DFT-LDA predicts that a two-dimensional crystal of NbSSe in P3m1 (1-layer) has a theoretical bandgap energy of 0.00 eV. r2SCAN+rVV10 predicts that a sheet of As2Se3 in R-3m (2 layers) has an ionization potential of 5.28 eV. GGA-PBE predicts that SnGe3 in C2/m has a D(E) averaged from about 0.2 eV below to about 0.2 eV above E_F of 0.084 states/eV per atom. GGA-PBE gives Li(Pd) (site 1 of 3) in Pd5Ni in P-3m1 (site fraction 1/20) a substitutional energy of -1.18 eV. GGA-PBE predicts that LaNiC2 in Amm2 has a D(E) averaged from about 0.4 eV below to about 0.4 eV above E_F of 0.446 states/eV per atom. PET-OMat-S (machine-learned potential) gives Ti2WVO8 in Cm (remark: doubtful: the cell and its end members may not have kept one structure) a mixing energy relative to Ti3VO8 and W3VO8 in the Cm structure of -39.78 meV atom⁻¹. PET-OMat-S (machine-learned potential) predicts that the (110) facet of BeAlB in F-43m (7.0 Å thick film) has a surface energy σ of 1.87 J/m^2. PBE+D3(BJ) predicts that a two-dimensional crystal of SnPtS2Se2 in C2/m (1-layer) has an EA of 4.71 eV.